Simulation summary

compound, symmetry, case, method, remark, result
CuAgSc2S3Te, No. 8, in the unit cell of CuAgAl2S3Te, DFT (PBEsol), -, mean electron effective mass 0.66 electron masses
In2Ga2B4AsP7, No. 1, "32% unlike-species pairs, P1 ordering", hybrid DFT (HSE06), -, volume 16.7 Å³ per atom
MnCN2, No. 194, -, DFT (PBEsol), not the ground state, formation energy 0.05 eV per atom
Sr5Ba, No. 123, in the unit cell of Sr5Ca, DFT (PBEsol), -, bulk modulus 15 GPa
Li2ZnGeS4, No. 40, -, PBEsol+D3, doubtful: it includes the strain energy of another functional's geometry, energy relative to the I-4 order 17.51 meV/atom
C10H12As2, No. 2, -, MS-PBEl, doubtful: it includes the strain energy of another functional's geometry, formation energy 0.02 eV per atom
Ag2VGaO4, No. 12, -, vdW-DF2, doubtful: it includes the strain energy of another functional's geometry, formation energy -1.54 eV per atom
ordered Nb0.5Ta0.5Co5, No. 149, under an applied pressure of 1.5 GPa, PBEsol+DMFT, -, largest lasting moment of a d shell in the paramagnet 0.498 μB; largest instantaneous moment of a d shell 1.735 μB; mass enhancement of the quasiparticles 1.720
CoNiAg, P3m1, -, EAM (force field), -, lowest optical phonon at the zone centre (negative if imaginary) 74.66 cm⁻¹
KHCl2, No. 166, in the unit cell of KHBr2, hybrid DFT (HSE06), -, elastic constant C33 14.63 GPa; elastic constant C44 2.14 GPa; Poisson's ratio (Hill average) 0.199; longitudinal speed of sound in a polycrystal 2.425 km/s; transverse speed of sound in a polycrystal 1.486 km/s; elastic Debye temperature 146.0 K
VZr3S7Se, No. 156, -, rVV10, -, volume 22.2 Å³ per atom
PbTiGeO5, No. 15, under an applied pressure of 16 GPa, TASK, -, onset of strong absorption (10 per μm) 3.360 eV; reflectance at 589 nm 15.34 %; refractive index at 589 nm 2.288; extinction coefficient at 589 nm 0.000; refractive index at 193 nm 2.195; extinction coefficient at 193 nm 0.645
He, No. 225, -, r2SCAN+D3(BJ), doubtful: two programs disagree under rVV10, mean electron effective mass 2.13 electron masses
B3N2P, No. 42, -, rev-vdW-DF2, doubtful: the gap is so narrow that the bands may be inverted, mean electron effective mass 0.45 electron masses
ScAuIn5, P4/mmm, "-3% uniaxial strain along [001], other dimensions held", r2SCAN+D3(BJ)-ATM, -, "density of states within about 0.2 eV of the Fermi level 0.404 states/eV per atom; energy relative to the unstrained cell 7.441 meV/atom; uniaxial stress, positive in tension -3.728 GPa"
ZrCu2Ga, P63/mmc, -, PET-MAD-S 1.6 (machine-learned potential), -, bulk modulus 126 GPa
BaAgIn6, P4/mmm, -, WC, -, volume 27.3 Å³ per atom
BePb3S4, P-43m, -, PET-MAD-S 1.6 (machine-learned potential), without LO-TO splitting, highest zone-center phonon frequency 370 cm⁻¹
BaTlO6I, P312, -, PBEsol+D3(BJ), -, computed smallest direct gap 1.866 eV
Ag2CuPS4, No. 40, -, DFT-LDA, -, computed band gap 0.96 eV
Cd2Zn3Te2O3, P1, -, hybrid DFT (HSE06), -, density 6.378 g/cm³; mean distance to the nearest neighbour 2.158 Å; lattice constant a 5.637 Å; lattice constant b 6.187 Å; lattice constant c 6.428 Å; mean distance from the Cd site to its first shell of neighbours 2.309 Å
delta-Sb2Te, -, -1.5% uniaxial deformation along [11-20], OFR2, -, computed band gap 0.00 eV
Ba2Au5BiSb2, No. 115, -, rSCAN, -, density of states within about 0.2 eV of the Fermi level 0.378 states/eV per atom
Cd3SnS2Se2, No. 25, -, hybrid DFT (HSE06), -, computed band gap 0.00 eV
C10H8Br2Cl2N2Pd, No. 2, -, PET-MAD-S 1.6+D3(BJ) (machine-learned potential), without LO-TO splitting, highest zone-center phonon frequency 3206 cm⁻¹
Pt5SnSb, No. 123, -, SevenNet-l3i5 (machine-learned potential), -, bulk modulus 173 GPa
La7YO12, Pm, +0.8% biaxial strain in the (001) plane, DFT (PBEsol), -, volume 15.3 Å³ per atom
Ag3Cu3Ga2, No. 47, -, hybrid DFT (HSE06), -, volume 15.0 Å³ per atom
AgIn, No. 221, -, PBEsol+D3(BJ), doubtful: it includes the strain energy of another functional's geometry, formation energy 0.06 eV per atom
Ga2Al2N3P, No. 8, -1% uniaxial deformation along [001], DFT (PBEsol), -, volume 12.9 Å³ per atom
KLiCd3O4, No. 8, -, PBEsol+D3, -, computed band gap 0.72 eV
Co2LiSi, No. 225, -, DFT (r2SCAN), -, density of states within about 0.2 eV of the Fermi level 0.388 states/eV per atom; mean Fermi velocity 5.390 10⁵ m/s; shear modulus (Hill average) 135.8 GPa; Young's modulus (Hill average) 329.7 GPa; elastic constant C11 354.8 GPa; elastic constant C12 111.0 GPa